We ran PBE+D3(BJ) on the P_Se defect (site 2 of 3) in Ga4Se3S (No. 156) (1 out of 12) (remark: doubtful) and found that its net magnetic moment of the simulation cell (spin only) is 0.221 μB and its largest local magnetic moment (spin contribution) is 0.028 μB.
We ran RPBE+D3 on a neutral Bi vacancy in a sheet of CdBiO2Cl (20-atom cell) and found that its net magnetic moment of the simulation cell (spin only) is 1 μB and its largest local magnetic moment (spin contribution) is 0.167 μB.
We ran PBE+D3(BJ) on Zn substituting for Al (site 4 of 4) in Al4Se3S (P3m1) (1 in 16) (remark: doubtful: the moment doesn't fit the electron count, so bands are partly filled on this k-mesh) and found that its net magnetic moment of the simulation cell (spin only) is 0.556 μB and its largest local magnetic moment (spin contribution) is 0.025 μB.
When the Ta_Te defect in nickel orthotellurate (No. 146) (1 out of 4) is calculated with PBE (remark: doubtful: the moment doesn't fit the electron count, so bands are partly filled on this k-mesh), the net magnetic moment of the simulation cell (spin only) is 8.555 μB and the largest local magnetic moment (spin contribution) is 1.585 μB.
When the Co_Ru defect in RuAsP (No. 31) (1 out of 8) is calculated with LDA (remark: doubtful: the moment doesn't fit the electron count, so bands are partly filled on this k-mesh), the net magnetic moment of the simulation cell (spin only) is 0.785 μB and the largest local magnetic moment (spin contribution) is 0.484 μB.
We ran PBE on the V_Li^{0} defect in RbLi6BiO6 (No. 166) (supercell of 28 atoms) and found that its net magnetic moment of the simulation cell (spin only) is 0.932 μB and its largest local magnetic moment (spin contribution) is 0.106 μB.
When the V_Si^{0} defect (site 7 of 8) in GeSi4 (No. 8) (supercell of 30 atoms) is calculated with MS2 (remark: doubtful: the moment doesn't fit the electron count, so bands are partly filled on this k-mesh), the net magnetic moment of the simulation cell (spin only) is 0.666 μB and the largest local magnetic moment (spin contribution) is 0.164 μB.
We ran PBEsol on the V_Rh^{0} defect in rhodium trifluoride (No. 167) (supercell of 32 atoms) and found that its net magnetic moment of the simulation cell (spin only) is 2.999 μB and its largest local magnetic moment (spin contribution) is 0.571 μB.